Calculated properties

transition-state theory on HSE06-D3(BJ)//r²SCAN+rVV10 gives the ligand transfer F* + In(CH3)3 → CH3* + InF(CH3)2, which hands CH3 to a top Si atom (originally bonded to 3 O and 1 F) on α-cristobalite SiO2(101) with 4.9 F per nm² (1.63 nm² cell) (remark: r2SCAN+rVV10 missed its lab check on barriers) a log10 of the gas-surface reaction rate per open site in s⁻¹ at 1 Torr and 150 °C, gas phase as the initial state of -6.9, a log10 of the gas-surface reaction rate per open site in s⁻¹ at 1 Torr and 250 °C, gas phase as the initial state of -5.7, a log10 of the gas-surface reaction rate per open site in s⁻¹ at 1 Torr and 350 °C, gas phase as the initial state of -4.9, a log10(k/s⁻¹) from the adsorbed state at 150 °C of -0.1, a log10(k/s⁻¹) from the adsorbed state at 250 °C of 2.0 and a log10(k/s⁻¹) from the adsorbed state at 350 °C of 3.4.

transition-state theory on r²SCAN+rVV10 gives the reaction GeH4(g) → GeH3* + H* (dissociative adsorption; GeH3 goes to the Si atom and H to the Ge atom) at two bonded surface atoms (bare Si and bare Ge) on otherwise H-passivated Si(110) surface (lateral cell area of 1.25 nm²) (remark: this method missed its lab check on barriers; a lower path may exist; one fragment hasn't reached its own site) a common logarithm of the barrier-crossing frequency per free site, in s⁻¹, from the gas at 1 Torr and 400 °C of 1.4, a common logarithm of the barrier-crossing frequency per free site, in s⁻¹, from the gas at 1 Torr and 600 °C of 1.9, a common logarithm of the barrier-crossing frequency per free site, in s⁻¹, from the gas at 1 Torr and 800 °C of 2.2, a common logarithm of the barrier-crossing frequency per free site, in s⁻¹, from the gas at 1 Torr and 1000 °C of 2.5, a log10(k/s⁻¹) from the adsorbed state at 400 °C of 8.3 and a log10(k/s⁻¹) from the adsorbed state at 600 °C of 9.3.

transition-state theory on ωB97M-V//r²SCAN+rVV10 gives the reaction SiHCl3(g) + H* → SiHCl2* + HCl(g) (exchange with a surface group; the two bonds swap partners) at a surface Si atom that is rebonded to a step on hydrogen-passivated silicon (001) 2×1 surface having SB steps with rebonded edge atoms (lateral cell area of 4.73 nm²) (remark: not checked against measurements) a common logarithm of the barrier-crossing frequency per free site, in s⁻¹, from the gas at 1 Torr and 400 °C of -10.6, a common logarithm of the barrier-crossing frequency per free site, in s⁻¹, from the gas at 1 Torr and 600 °C of -7.6, a common logarithm of the barrier-crossing frequency per free site, in s⁻¹, from the gas at 1 Torr and 800 °C of -5.6, a common logarithm of the barrier-crossing frequency per free site, in s⁻¹, from the gas at 1 Torr and 1000 °C of -4.3, a log10(k/s⁻¹) from the adsorbed state at 400 °C of -2.5 and a log10(k/s⁻¹) from the adsorbed state at 600 °C of 1.1.

transition-state theory on rev-vdW-DF2//r²SCAN+rVV10 gives the reaction (O)2TiCl2* + H2O → (O)2TiCl(OH)* + HCl (co-reactant's ligand exchange; following O-H* + TiCl4 → O-TiCl3* + HCl and then O-H* + O-TiCl3* → (O)2TiCl2* + HCl; the grafted Ti is bonded to two O of the surface) on hydroxylated anatase TiO₂(001) surface with a terminal OH density of 4.7 nm⁻² (lateral cell area of 1.28 nm²) (remark: r2SCAN+rVV10 missed its lab check on barriers; the products lie above the transition state) a common logarithm of the barrier-crossing frequency per free site, in s⁻¹, from the gas at 1 Torr and 100 °C of 3.0, a common logarithm of the barrier-crossing frequency per free site, in s⁻¹, from the gas at 1 Torr and 200 °C of 2.6, a common logarithm of the barrier-crossing frequency per free site, in s⁻¹, from the gas at 1 Torr and 300 °C of 2.3, a common logarithm of the barrier-crossing frequency per free site, in s⁻¹, from the gas at 1 Torr and 400 °C of 2.2, a log10(k/s⁻¹) from the adsorbed state at 100 °C of 6.5 and a log10(k/s⁻¹) from the adsorbed state at 200 °C of 7.8.

transition-state theory on r²SCAN+rVV10 predicts that the reaction Al(CH3)3(g) + H* → Al(CH3)2* + CH4(g) (exchange with a surface group; the two bonds swap partners) at a surface C atom on H-covered 4H-SiC(000-1) (0.98 nm² cell) (remark: not checked against measurements) has a common logarithm of the reaction rate in s⁻¹ per open site under 1 Torr of reactant gas at 1100 °C of -3.7, a common logarithm of the reaction rate in s⁻¹ per open site under 1 Torr of reactant gas at 1350 °C of -3.1, a common logarithm of the reaction rate in s⁻¹ per open site under 1 Torr of reactant gas at 1600 °C of -2.6, a log10(k/s⁻¹) from the adsorbed state at 1100 °C of 6.1 and a log10(k/s⁻¹) from the adsorbed state at 1350 °C of 6.8.

transition-state theory on RPBE//r²SCAN+rVV10 predicts that the reaction EtSH → SEt* + H* (dissociative adsorption) on bare Cu(111) surface (lateral cell area of 0.88 nm²) (remark: r2SCAN+rVV10 missed its lab check on barriers) has a common logarithm of the barrier-crossing frequency per free site, in s⁻¹, from the gas at 1 Torr and 300 °C of -3.5 and a common logarithm of the barrier-crossing frequency per free site, in s⁻¹, from the gas at 1 Torr and 400 °C of -2.7.

transition-state theory on HSE06-D3(BJ)//r²SCAN+rVV10 gives the ligand transfer F* + BCl3 → Cl* + BFCl2, which hands Cl to a top Hf atom (originally bonded to 6 F) on (100) facet of HfF₄ (A = 1.52 nm² per surface cell) (remark: r2SCAN+rVV10 missed its lab check on barriers) a log10 of the gas-surface reaction rate per open site in s⁻¹ at 1 Torr and 150 °C, gas phase as the initial state of 2.9, a log10 of the gas-surface reaction rate per open site in s⁻¹ at 1 Torr and 250 °C, gas phase as the initial state of 2.5, a log10 of the gas-surface reaction rate per open site in s⁻¹ at 1 Torr and 350 °C, gas phase as the initial state of 2.3, a log10(k/s⁻¹) from the adsorbed state at 150 °C of 9.0, a log10(k/s⁻¹) from the adsorbed state at 250 °C of 9.6 and a log10(k/s⁻¹) from the adsorbed state at 350 °C of 10.0.

transition-state theory on r²SCAN+rVV10 predicts that the reaction InCH3(g) + H* → InH(CH3)* (insertion in a surface bond) at a surface P atom on H-covered In₀.₅Ga₀.₅P(001), 2×2 reconstructed (1 H atom per dimer, A_cell = 1.28 nm²) (remark: not checked against measurements; one random arrangement of the alloy) has a common logarithm of the barrier-crossing frequency per free site, in s⁻¹, from the gas at 1 Torr and 400 °C of 3.3, a common logarithm of the barrier-crossing frequency per free site, in s⁻¹, from the gas at 1 Torr and 550 °C of 3.2, a common logarithm of the barrier-crossing frequency per free site, in s⁻¹, from the gas at 1 Torr and 700 °C of 3.1, a log10(k/s⁻¹) from the adsorbed state at 400 °C of 7.5, a log10(k/s⁻¹) from the adsorbed state at 550 °C of 8.4 and a log10(k/s⁻¹) from the adsorbed state at 700 °C of 9.0.

transition-state theory on ωB97M-V//r²SCAN+rVV10 gives the reaction N-H* + SiMe3Cl → N-SiMe3* + HCl (first ligand exchange) on β-Si3N4(0001) with 6.0 NH2 and 6.0 NH per nm² (1.50 nm² cell) (remark: r2SCAN+rVV10 missed its lab check on barriers) a common logarithm of the barrier-crossing frequency per free site, in s⁻¹, from the gas at 1 Torr and 100 °C of -8.8, a common logarithm of the barrier-crossing frequency per free site, in s⁻¹, from the gas at 1 Torr and 200 °C of -7.1, a common logarithm of the barrier-crossing frequency per free site, in s⁻¹, from the gas at 1 Torr and 300 °C of -6.0, a common logarithm of the barrier-crossing frequency per free site, in s⁻¹, from the gas at 1 Torr and 400 °C of -5.2, a log10(k/s⁻¹) from the adsorbed state at 100 °C of -2.7 and a log10(k/s⁻¹) from the adsorbed state at 200 °C of 0.2.

transition-state theory on HSE06-D3(BJ)//r²SCAN+rVV10 predicts that the reaction Al(CH3)3(g) + H* → Al(CH3)2* + CH4(g) (exchange with a surface group; the molecule's C atom bonds to the surface group's H atom, and the rest of the molecule stays on the surface) at a surface N atom on H-covered AlN(0001̄) surface (H-covered to 0.75 monolayer, 1.00 nm² periodic surface cell) (remark: not checked against measurements) has a common logarithm of the barrier-crossing frequency per free site, in s⁻¹, from the gas at 1 Torr and 1100 °C of 3.1, a common logarithm of the barrier-crossing frequency per free site, in s⁻¹, from the gas at 1 Torr and 1350 °C of 2.6, a common logarithm of the barrier-crossing frequency per free site, in s⁻¹, from the gas at 1 Torr and 1600 °C of 2.3, a log10(k/s⁻¹) from the adsorbed state at 1100 °C of 8.6, a log10(k/s⁻¹) from the adsorbed state at 1350 °C of 9.3 and a log10(k/s⁻¹) from the adsorbed state at 1600 °C of 9.9.

transition-state theory on rev-vdW-DF2//r²SCAN+rVV10 predicts that the etch step HBr(g) → Br (on 1 Ga) + H (on 1 O) (HBr splitting its H-Br bond, starting over Ga and O) on fluorinated β-Ga2O3(010), with 2.9 terminal F and 8.7 bridging F per nm² (1.37 nm² cell) (remark: not checked against measurements; the surface is metastable, as it has a lower form) has a log10 of the elementary-step rate per free surface site in s⁻¹ from the gas at p = 1 Torr and T = 250 °C of 4.0, a log10 of the elementary-step rate per free surface site in s⁻¹ from the gas at p = 1 Torr and T = 600 °C of 3.4, a log10(k/s⁻¹) for barrier crossing from the adsorbed state at 25 °C of 5.4, a log10(k/s⁻¹) for barrier crossing from the adsorbed state at 250 °C of 8.5 and a log10(k/s⁻¹) for barrier crossing from the adsorbed state at 600 °C of 10.1.

transition-state theory on HSE06-D3(BJ)//r²SCAN+rVV10 predicts that the ligand transfer F* + BCl3 → Cl* + BFCl2, which hands Cl to a top Hf atom (originally bonded to 5 F and 3 O) on fluorinated monoclinic HfO₂(1̄11) surface at a F coverage of 18.3 nm⁻² (A = 1.31 nm² per surface cell) (remark: r2SCAN+rVV10 missed its lab check on barriers; a lower path may exist; a surface atom is also pulled from its site; the starting site has a lower form; the surface is metastable, as it has a lower form) has a log10 of the gas-surface reaction rate per open site in s⁻¹ at 1 Torr and 150 °C, gas phase as the initial state of -3.6, a log10 of the gas-surface reaction rate per open site in s⁻¹ at 1 Torr and 250 °C, gas phase as the initial state of -2.7, a log10 of the gas-surface reaction rate per open site in s⁻¹ at 1 Torr and 350 °C, gas phase as the initial state of -2.0, a log10(k/s⁻¹) from the adsorbed state at 150 °C of 1.8, a log10(k/s⁻¹) from the adsorbed state at 250 °C of 3.7 and a log10(k/s⁻¹) from the adsorbed state at 350 °C of 5.0.

transition-state theory on HSE06-D3(BJ)//r²SCAN+rVV10 gives the reaction SiH4(g) + Cl* → H* + SiH3Cl(g) (exchange with a surface group; the two bonds swap partners) at a surface Ge atom on chlorine-covered germanium (110) surface (lateral cell area of 1.36 nm²) (remark: not checked against measurements; includes the strain of a crowded layer) a common logarithm of the barrier-crossing frequency per free site, in s⁻¹, from the gas at 1 Torr and 300 °C of -12.5, a common logarithm of the barrier-crossing frequency per free site, in s⁻¹, from the gas at 1 Torr and 400 °C of -10.2 and a common logarithm of the barrier-crossing frequency per free site, in s⁻¹, from the gas at 1 Torr and 500 °C of -8.5.

transition-state theory on RPBE//r²SCAN+rVV10 gives the ligand transfer F* + SiCl4 → Cl* + SiFCl3, which hands Cl to a top Zr atom (originally bonded to 6 F) on (100) surface of β-ZrF₄ (A = 1.54 nm² per surface cell) (remark: r2SCAN+rVV10 missed its lab check on barriers) a log10 of the gas-surface reaction rate per open site in s⁻¹ at 1 Torr and 150 °C, gas phase as the initial state of -22.7, a log10 of the gas-surface reaction rate per open site in s⁻¹ at 1 Torr and 250 °C, gas phase as the initial state of -18.3 and a log10 of the gas-surface reaction rate per open site in s⁻¹ at 1 Torr and 350 °C, gas phase as the initial state of -15.3.

transition-state theory on ωB97M-V//r²SCAN+rVV10 gives the reaction GaCH3(g) + H* → GaH(CH3)* (insertion in a surface bond) at a surface P atom on H-covered GaP(001), 2×2 reconstructed (1 H atom per dimer, A_cell = 1.18 nm²) (remark: not checked against measurements) a common logarithm of the barrier-crossing frequency per free site, in s⁻¹, from the gas at 1 Torr and 400 °C of -0.2, a common logarithm of the barrier-crossing frequency per free site, in s⁻¹, from the gas at 1 Torr and 550 °C of 0.3, a common logarithm of the barrier-crossing frequency per free site, in s⁻¹, from the gas at 1 Torr and 700 °C of 0.7, a log10(k/s⁻¹) from the adsorbed state at 400 °C of 7.2, a log10(k/s⁻¹) from the adsorbed state at 550 °C of 8.2 and a log10(k/s⁻¹) from the adsorbed state at 700 °C of 8.9.

transition-state theory on ωB97M-V//r²SCAN+rVV10 predicts that the reaction CH3(g) + H* → CH4(g) (abstraction by a radical) at a surface C atom on H-covered diamond(111) (0.88 nm² cell) (remark: r2SCAN+rVV10 missed its lab check on barriers) has a common logarithm of the barrier-crossing frequency per free site, in s⁻¹, from the gas at 1 Torr and 700 °C of 1.7, a common logarithm of the barrier-crossing frequency per free site, in s⁻¹, from the gas at 1 Torr and 900 °C of 2.2 and a common logarithm of the barrier-crossing frequency per free site, in s⁻¹, from the gas at 1 Torr and 1100 °C of 2.5.